the scandium manganese silicide Sc₂Mn₃Si [No. 194] was studied in DFT (r2SCAN), where its states at the Fermi level equals 0.73 per eV per atom.

Within DFT (r2SCAN), intermetallic CaLaCuAu [No. 216] is found to have a formation energy of -0.48 eV per atom.

Within r2SCAN+rVV10, C₁₁H₈O₃ [No. 15] is found to have a distance to the next valence band of 0.00 eV.

Within r2SCAN+rVV10, C11H13NO2 [C2] is found to have a field gradient Vzz (N) of -8.65 ×10²¹ V/m², a field gradient's asymmetry (N) of 0.28, a quadrupole coupling size (N) of 4.28 MHz and a highest NQR line (N) of 3.51 MHz.